Calculated properties

[r²SCAN+rVV10] amorphous Si3N4 surface terminated with 4.3 NH2 and 4.3 NH groups per nm², band of the antisymmetric N-H stretch of hydrogen-bonded NH2 bonded to Si (one mode per cell) at the reacting site before the step N-H* + HfCl4 → N-HfCl3* + HCl, 1.2 nm² cell (remark: one small patch, and a learned potential made the glass): ⟨d⟩ of the stretching bonds = 1.007 angstrom, k_∥ (Cartesian, interatomic, along the bond) = 43.2 eV/Å², H···N hydrogen-bond length = 2.13 angstrom
[PBEsol on HSE06 geometries] wurtzite ZnO in P63mc, Re on Zn's site, charge +2, spin 3/2, about Cs symmetry, nucleus: Zn with 4 O at 1.96 to 2.07 Å, 3.47 Å from the atom with the most spin, mean of 2 alike (remark: another electronic state than HSE06's): C_Q(⁶⁷Zn) = 12.2 MHz, site spin magnetisation (Voronoi-cell integration) = 0.013 electrons
[rev-vdW-DF2] Si in place of one Ti atom 2.2 Å below the TiN(100) surface (remark: this method missed its lab check on pure metals; run without spin, though it may be magnetic): substitutional energy of Si at the Ti site (μ_Si and μ_Ti from the pure solids) = 4.01 eV
[HSE06] zircon-type hafnium silicate, manganese incorporated on the hafnium sublattice, charge +1, spin 2, about Cs symmetry, nucleus: Mn with 6 O at 1.89 to 2.10 Å, part of the defect and with the most spin (remark: transition-metal guests' couplings missed their lab check; the ground state is unsure; the orbital term is left out, and may be large): smallest-magnitude principal value of the ⁵⁵Mn hyperfine tensor = -96.7 MHz, ⁵⁵Mn principal HFCC A_ii (intermediate in magnitude) = -108 MHz, A(⁵⁵Mn) principal value of largest magnitude = -110 MHz, core-polarization contribution to the ⁵⁵Mn isotropic hyperfine constant = -202 MHz
[r2SCAN] C-substituted o-Hf0.5Zr0.5O2 (Pca2₁, polar) with C on 1.56% of anion sites and compensating vacancies on 1.56% of O sites, stress-free, one quasi-random Hf16Zr16CO62 cell, single domain, axis 1 the long one and 3 along the polarization as counted from fluorite (remark: not checked against measurements): elastic modulus C44 = 83 GPa, elastic modulus C55 = 77 GPa, elastic modulus C66 = 111 GPa
[transition-state theory on PBEsol] isolated Ag adatom at the A-type step (square microfacet) of Ti(0001) (remark: the same calculation in r2SCAN+rVV10 missed its lab check on barriers): hop frequency per pathway for crossing the descending step at 25 °C = 18 s⁻¹, hop frequency per pathway for crossing the descending step at 100 °C = 2700 s⁻¹, hop frequency per pathway for crossing the descending step at 250 °C = 820000 s⁻¹, hop frequency per pathway for crossing the descending step at 400 °C = 1.9e+07 s⁻¹
[rev-vdW-DF2//r²SCAN+rVV10] clean InN(000-1)-2×2 with In adatoms, reaction GaCH3(g) → GaCH3* (adsorption of a growth species), 1.30 nm² cell (remark: not checked against measurements; a bond of the slab itself opens): energy change on adsorption ΔE = -3.67 eV
[harmonic transition-state theory on optB88-vdW//rev-vdW-DF2] the reaction SiH2I2* → SiH2I* + I* on Ni/Si-terminated NiSi(111) precovered with 8.6 CO per nm², 1.16 nm² cell (remark: the same calculation in rev-vdW-DF2 missed its lab check on clean surfaces' barriers; the layer rearranges into a higher form than its reference, and a lower one may exist): log10(s_r) at 300 °C, with s_r the reactive sticking coefficient without blocking by the layer = -17.7